Simulation summary

Zn<sub>2</sub>(BF<sub>4</sub>)As [I-42d] by DFT-HSE06 => calculated smallest direct band-gap energy E<sub>g</sub>,dir 3.97 eV, calculated fundamental gap including spin–orbit effects 3.77 eV
Be<sub>2</sub>SeS [P-4m2] by DFT-HSE06 => calculated smallest direct band-gap energy E<sub>g</sub>,dir 3.61 eV, calculated fundamental gap including spin–orbit effects 3.26 eV, ρ<sub>calc</sub> 3.43 g/cm^3, signed distance to the hull of all other phases (positive above) 16 meV/atom
Ba3BiN [P63/mmc] by DFT-HSE06 => calculated smallest direct band-gap energy E<sub>g</sub>,dir 1.45 eV
ZnBeSe<sub>2</sub> [P-4m2] by DFT-HSE06 => calculated smallest direct band-gap energy E<sub>g</sub>,dir 3.51 eV